At the r²SCAN+rVV10 level, ordered ZrI1.5Cl1.5 (space group Amm2) shows a Zr 4d PDOS per atom integrated over occupied states of 2.6, a Zr 4d-band center vs. VBM (occupied states) of -3.88 eV, an I 5p PDOS per atom integrated over occupied states of 5.2, an I 5p-band center vs. VBM (occupied states) of -3.88 eV, a Cl 3p PDOS per atom integrated over occupied states of 5.4 and a Cl 3p-band center vs. VBM (occupied states) of -5.28 eV.

According to r2SCAN, IrPt2Au (space group R-3m) has a CIELAB lightness of 88, a CIELAB a* of 0.00, a CIELAB b* (+ yellow, − blue) of 4 and a CIELAB chroma C* of 4.